Calculated properties

Crystal & Symmetry & Theory & Remark & Net moment [μB/atom] \\
\hline
Bi3 Sb6 Sn1 & R3m & optB88-vdW & - & 0.00 \\
N1 O3 Sm1 W1 & P-1 & r²SCAN & 4f moments left out & 0.00 \\